Computed values

With CCSD(T)//ωB97X-D3(BJ), we obtain for the F⁻ + AlBr⁺ ion-pair channel of gas-phase AlFBr under electron impact (remark: not checked against measurements) a thermochemical onset at 0 K of 10.38 eV.
With B2GP-PLYP-D3(BJ)//ωB97X-D3(BJ), we obtain for the gas-phase dissociative electron attachment e⁻ + B(NMe2)2 → B(NMe2) + NMe2⁻ (remark: not checked against measurements) a thermochemical onset at 0 K of 2.87 eV.